Crystal  Symmetry  Method  Volume [Å³ per atom]
tetragonal Fe3Al5  P4/mmm, tetragonal  r2SCAN  12